Computed values

At the DFT-PBEsol level, a P substitutional on Ru (P_Ru) in ruthenium(IV) oxide (Pa-3, cubic) (on 1 of 8 sublattice sites) shows a ΔE_sub of -0.5 eV.